Computed values

## Mo [Im-3m], ordered alloy with Re on 1 of 16 Mo sites, neutral Mo15Re cell of symmetry Pm-3m, in tension along [100], other stresses relaxed
DFT-r2SCAN results
remark: not checked against measurements; earlier instabilities weren't tested
ideal tensile strength σ_ideal at the first Cauchy stress maximum: 30.6 GPa
ε_eng at peak tensile stress: 12.5 %
Δσ_ideal/σ_ideal(pure host): -3.0 %

## NiAl(110) (clean surface), surface Al atom (bonded to 6 Ni and 3 Al, and to Cl and W of the adsorbate; 0.1 Å above the adsorbate-free surface's top heavy atom) beside intact adsorbed WCl6, coverage 1.08 per nm²
r²SCAN on r²SCAN+rVV10 geometries results
remark: partly dissociated, with a bond stretched by over 18%; may be in another magnetic state; at best metastable, as a reacted form is lower
ground-state q_Bader(Al): 1.79 e
Bader atomic charge q(Al) in the core-hole final state, hole charge counted: 0.32 e

## a bilayer of BiTeI (Te-Bi-I from the bottom) on BiTeI (I-Bi-Te from the bottom) with its upper layer shifted 5/12 of the cell's long diagonal from AcB BaC stacking, sites lettered from the bottom, anions in capitals, AcB CbA is at 1/3
r²SCAN+rVV10 results
remark: not checked against measurements
energy of this stacking minus that of AcB CbA stacking: 9.86 meV per unit cell
spacing of the atomic planes bounding the van der Waals gap: 3.393 Å

## clean GaAs(111)A-(2×2) surface, reaction Sb(CH3)3(g) → Sb(CH3)2* + CH3* (dissociative adsorption; Sb(CH3)2 goes to the Ga atom and CH3 to the As atom) at two bonded surface atoms (bare Ga and bare As), 1.66 nm² cell
rev-vdW-DF2//r²SCAN+rVV10 results
remark: r2SCAN+rVV10 missed its lab check on barriers; a structure isn't fully relaxed
energy barrier measured from the adsorbed state: 2.33 eV
transition state energy with respect to the isolated reactants: 1.69 eV
reverse barrier: 1.74 eV

## SiC (polytype 4H, P63mc) with 7.6×10²⁰ cm⁻³ of Se impurities at 1.56% occupancy of the Si sublattice, periodic array of neutral dopants, site beside 4 C (quasi-cubic), at the undoped r2SCAN lattice, site symmetry 3m, no spin-orbit coupling
TASK on r²SCAN geometries results
remark: not checked against measurements; another form is close in energy, and other methods may prefer it; one dopant per cell can't show mixed charge states
number of free carriers per dopant atom in the host bands: 0.00

## third intermediate in the aqueous cleavage of the Si-O bond of Si(OSiH3)(OH)2-OH (a cluster model of SiO2) by HF2⁻ with NH4⁺, 3 further explicit waters, etchant at 1 mol/L, its parts already together, associative path; at this point: adduct
B3LYP-D4/C-PCM results
length of the Si–O bond to the leaving group: 1.888 Å
new-bond length d(Si–F): 1.707 Å
angle subtended at the central atom by the added group and the leaving group: 177 °

## Ge dangling bond with mixed back-bonding (two Si, one Ge) near SiO2-covered relaxed Si0.75Ge0.25(001), 0.9 Å into the Si0.75Ge0.25 from interface 1, total charge 0, reaction: Ge• + H2O → Ge-OH + H
HISS results
remark: one path at one site in one model; the released atom ends up bonded, not free; an end point may not be fully relaxed; not checked against measurements
initial-state energy on the reaction path, measured from the bare neutral dangling bond and isolated H2O: 0.30 eV
ETS − E(DB⁰) − E(H2O, gas): 1.27 eV
final-state energy, EFS, with the bare neutral dangling bond and H2O in the gas phase as the energy zero: 0.43 eV

## amorphous GaZnO_x (Ga/Zn = 2/1), O atom (bonded to 2 Ga and 1 Zn; 3.57 Å from the defect) at interstitial H (charge -1; as a hydroxyl; nearest metals Ga at 2.5 Å, Ga at 2.5 Å, Ga at 2.6 Å, Ga at 3.0 Å and Ga at 3.1 Å)
DFT-r2SCAN results
remark: such values missed their lab check; a learned potential made the glass; metals trap two of the electrons; includes a lasting rearrangement of the glass
C_Q (e²qQ/h) of ¹⁷O: 5.41 MHz
asymmetry parameter of the nuclear quadrupole interaction: 0.31